First-principles data

| Compound | Symmetry | System | Theory | Length of the defect's H-C bond [angstrom] | Total magnetic moment (spin contribution) [μ_B] |
|---|---|---|---|---|---|
| 4H-SiC | P63mc | vanadium (V, which isn't a vacancy) on Si's site next to interstitial H, 4H polytype, charge +1, C1 but nearly Cs symmetry | r2SCAN | 1.095 | 1 |